DD-r2SCANH with spin-orbit coupling gives Sr3Sc2O5Se (P4/mmm) an E_g^dir − E_g (DD-r2SCANH) of 0.00 eV. DD-r2SCANH with spin-orbit coupling predicts that NaTaWO6 (R3) has an E_g^dir − E_g (DD-r2SCANH) of 0.03 eV. DD-r2SCANH with spin-orbit coupling gives corderoite (Hg3S2Cl2) an E_g^dir − E_g (DD-r2SCANH) of 0.02 eV. DD-r2SCANH with spin-orbit coupling predicts that RbBi2IF6 (P-3m1) has an E_g^dir − E_g (DD-r2SCANH) of 0.33 eV. DD-r2SCANH with spin-orbit coupling predicts that dipotassium molybdate (Fd-3m, no. 227) has an E_g^dir − E_g (DD-r2SCANH) of 0.04 eV. DD-r2SCANH with spin-orbit coupling predicts that Al1 Cl4 Rb1 (Pnma, no. 62) has an E_g^dir − E_g (DD-r2SCANH) of 0.00 eV. DD-r2SCANH with spin-orbit coupling gives Ag1 Cl6 Cs2 La1 (Fm-3m, no. 225) an E_g^dir − E_g (DD-r2SCANH) of 0.25 eV. DD-r2SCANH with spin-orbit coupling gives cesium pentafluoroaluminate (P4/mmm, no. 123) an E_g^dir − E_g (DD-r2SCANH) of 0.17 eV.